First-principles data

r²SCAN gives PtCdGa (F-43m, cubic) (remark: doubtful: it includes the strain energy of another functional's geometry) a mixing enthalpy with respect to Fm-3m PtCd2 and Fm-3m PtGa2 of 73.22 meV atom⁻¹.